DFT results

reaction Co(CO)* → Co* + CO* on Si-terminated CoSi2(111) precovered with 2.7 Co per nm², slab cell with a surface area of 1.12 nm²
functional: harmonic transition-state theory on RPBE//rev-vdW-DF2
remark: only an estimate, as no saddle converged
log10(kf/s⁻¹) at 200 °C: -0.8
log10(kf/s⁻¹) at 300 °C: 1.4
log10(kf/s⁻¹) at 400 °C: 3.0

clean (-111) face of ZrO2 in the monoclinic phase, surface Zr atom (bonded to 6 O, and to N of the adsorbate; 1.1 Å below the adsorbate-free surface's top heavy atom) beside intact adsorbed aniline, surface concentration Γ = 0.75 nm⁻²
functional: PBEsol ΔSCF on r2SCAN+rVV10 geometries
remark: its lab check passed, but had no case like this; its calibration, in a metal, may not carry over; less sure for a transition metal in a compound
Zr 3d5/2 core ionization energy (relative to the vacuum level of the surface with no adsorbate, calibrated using one experimental peak): 186.50 eV

Sr2Pt2In (space group C2/c), r²SCAN geometry, b < c < a setting
functional: LAK + Boltzmann transport with a constant mean free path
remark: not checked against measurements
transverse orbital magnetoresistance Δρ/ρ at Bλ = 100 T nm (averaged over three axes): 3.2 %
transverse orbital magnetoresistance Δρ/ρ at Bλ = 1000 T nm (averaged over three axes): 68 %
orbital contribution to the longitudinal magnetoresistance at Bλ = 100 T nm, averaged over x, y and z: 1.5 %
orbital contribution to the longitudinal magnetoresistance at Bλ = 1000 T nm, averaged over x, y and z: 32 %

4H-SiC (space group P63mc), Zn on Si's site, 4H polytype, charge -2, on the Si site with 4 C at 1.89 to 1.90 Å, atom: Si with 4 C at 1.82 to 1.91 Å, 3.1 Å from the defect
functional: r2SCAN ΔSCF
remark: such values missed their lab check; the frozen core may make Si's shifts 10 to 20% too large
ΔEB(Si 2p) relative to the same site in the perfect lattice: -0.99 eV
Si 2p binding energy minus its site-averaged value in the defect-free lattice: -0.97 eV
initial-state component of the silicon 2p XPS chemical shift, referenced to the same crystallographic site in the defect-free host: -0.99 eV
ΔEB(Si 2p) due to final-state effects (vs. the same site in the pristine host): 0.00 eV

wz-Ga0.75Sc0.25N with a cation-site In concentration of 16.7%, zero stress, single Ga28Sc12In8N48 SQS, lowest-energy unconstrained switching path found, 48 f.u. reversed
functional: GGA-PBEsol
remark: not checked against measurements
polarization switching barrier: 85.4 meV per formula unit

bare (110) face of tungsten, reaction Mo(PhEt)2 → C16H19Mo* + H* (by C-H scission; Mo(PhEt)2 = bis(ethylbenzene)molybdenum) at a full inhibitor layer of aniline (bound by aniline → C6H6N* + ½ H2; 2.0 per nm²), less one molecule per cell,, in-plane cell area 1.48 nm²
functional: optB88-vdW//r2SCAN+rVV10
remark: not checked against measurements; a structure isn't fully relaxed
TS energy relative to separated reactants: -2.61 eV
shift of the transition-state energy by the inhibitor, inhibited less uninhibited surface, each at its best site: 0.28 eV
adsorbed-product state energy with respect to the isolated reactants: -3.05 eV

bare C54-TiSi2(001), reaction [C2H6N]* + HfCl4 → Cl* + [C2H6N]HfCl3 at a full inhibitor layer of (dimethylamino)trimethylsilane (bound by SiMe3(NMe2) → SiC3H9* + C2H6N*; 1.3 per nm²), 1.57 nm² cell, gas at 10 Pa
functional: transition-state theory on optB88-vdW//r2SCAN+rVV10
remark: not checked against measurements; from a constrained structure, not a true saddle; the slab has a lower form; the top may be a constrained point on the way into the layer; with estimated vibrations
log₁₀ of the net reaction rate per surface site (s⁻¹) at 150 °C, side reactions ignored: 1.1
log₁₀ of the net reaction rate per surface site (s⁻¹) at 250 °C, side reactions ignored: 3.9
log₁₀ of the net reaction rate per surface site (s⁻¹) at 350 °C, side reactions ignored: 3.7

gaseous Ru(dmpd)⁺, singlet, cation of: (2,4-dimethylpentadienyl)ruthenium
functional: ωB97X-D3(BJ)
zero point energy (ZPE): 4.434 eV